{"compound": "ZrSi2O6", "space_group": "C2/c", "system": "wavelength: 248, thickness: 2000, diameter: 50, bias: 3, gap: HSE06, bands: semilocal, hole mobility: 70", "method": "a device simulation on DFT inputs", "remark": "with an input set by hand", "mobility of holes in the photodiode [cm²/(V s)]": 70.0}
{"compound": "orthorhombic perovskite ScAlO3", "system": "wavelength: 193, thickness: 2000, diameter: 50, bias: 3, gap: HSE06, bands: semilocal, hole mobility: 49", "method": "a device simulation on DFT inputs", "remark": "with an input set by hand", "mobility of holes in the photodiode [cm²/(V s)]": 49.0}